Computed values

Within r2SCAN+rVV10 shifted to the HSE06 gap, PbHgPuBr₆ (lead mercury plutonium bromide) (space group P312) is found to have an ordinary-ray index of refraction at a wavelength of 589 nm of 1.87 and a refractive index nc at 589 nm of 1.79.
Within r2SCAN shifted to the HSE06 gap, Na2Li2ZrO4 (space group C2/m) is found to have a refractive index at 589 nm for light polarized at 25° to a of 1.72, an index of refraction for b-polarized light (589 nm) of 1.78 and a RI at 589 nm (63° from the c axis) of 1.84.
YAlSe₃ (yttrium aluminum selenide) (space group Pm) was studied in r2SCAN+rVV10 shifted to the HSE06 gap, where its refractive index at 589 nm for light polarized at 51° to a equals 2.33, its RI at 589 nm (26° from the c axis) equals 2.43 and its index of refraction for b-polarized light (589 nm) equals 2.54.
Within r2SCAN shifted to the HSE06 gap, CsLiNpO₃ (cesium lithium neptunium oxide) (space group Cmcm) is found to have an a-axis refractive index at 589 nm of 2.23, an index of refraction for b-polarized light (589 nm) of 1.83 and a refractive index nc at 589 nm of 1.97.
Within r2SCAN shifted to the HSE06 gap + spin-orbit coupling, Rb(UO₂)₂(C₂O₄)₂(OH)·2H₂O (space group P2₁/m) is found to have an index of refraction for b-polarized light (589 nm) of 1.63, a refractive index at 589 nm for light polarized at 39° to a of 1.63 and a RI at 589 nm (34° from the c axis) of 1.73.
Rb2CdCr2O8·2H2O (space group P-1) was studied in r2SCAN shifted to the HSE06 gap, where its refractive index for 589 nm light polarised at an angle of 13° to the b-axis equals 1.87, its RI at 589 nm (33° from the c axis) equals 1.90 and its refractive index at 589 nm for light polarized at 33° to a equals 1.92.
NbLi₂OF₅ (space group C2) was studied in r2SCAN shifted to the HSE06 gap, where its refractive index nc at 589 nm equals 1.43, its refractive index n at 589 nm for polarisation normal to (100) equals 1.43 and its index of refraction for b-polarized light (589 nm) equals 1.56.
Rb2AuBrF8 (space group Immm) was studied in r2SCAN shifted to the HSE06 gap, where its a-axis refractive index at 589 nm equals 1.45, its index of refraction for b-polarized light (589 nm) equals 1.74 and its refractive index nc at 589 nm equals 1.75.
Rb2PbF6 (space group P-3m1) was studied in r2SCAN shifted to the HSE06 gap, where its ordinary-ray index of refraction at a wavelength of 589 nm equals 1.54 and its refractive index nc at 589 nm equals 1.52.
K₂OsBr₆ (potassium osmium bromide) (space group C2/m) was studied in r2SCAN+rVV10 shifted to the HSE06 gap, where its index of refraction for b-polarized light (589 nm) equals 2.27, its RI at 589 nm (4° from the c axis) equals 2.27 and its n(589 nm) nearly ⊥ bc equals 2.53.
BaAgScS₃ (barium silver scandium sulfide) (space group P2₁/m) was studied in r2SCAN shifted to the HSE06 gap, where its refractive index at 589 nm for light polarized at 25° to a equals 2.62, its index of refraction for b-polarized light (589 nm) equals 2.72 and its RI at 589 nm (43° from the c axis) equals 2.75.
BaHCl₃ (space group P2₁/c) was studied in r2SCAN+rVV10 shifted to the HSE06 gap, where its n(589 nm) nearly ⊥ bc equals 1.68, its index of refraction for b-polarized light (589 nm) equals 1.72 and its RI at 589 nm (8° from the c axis) equals 1.83.